Task: estimate the r2SCAN+U result for fluorite UO2.
Answer: lattice constant a 5.486 angstrom
Experimentally, it has a = 5.47 Å (cubic).

Task: estimate the MS2 result for orthorhombic Al2W3O12.
Answer: bulk elastic modulus 55 GPa